DFT results

bcc Fe / HSEsol / net magnetic moment: 2.85 μB per atom [lab value: saturation moment per atom 2.18 μB (mean moment per iron atom)]